Simulation summary

MACE-MPA-0 (machine-learned potential) run on Ga3ScZn2O8 (R-3m) finished: formation energy = -2.19 eV/atom
PET-OMat-S (machine-learned potential) run on Hg4BeSTe4 (Imm2) finished: formation energy = -0.16 eV/atom
MACE-MPA-0 (machine-learned potential) run on HfNbCN (I-4m2) finished: formation energy = -1.15 eV/atom
DFT-LDA run on WIn3Te2 (I4/mmm) (remark: doubtful: it includes the strain energy of another functional's geometry) finished: formation energy = 0.48 eV/atom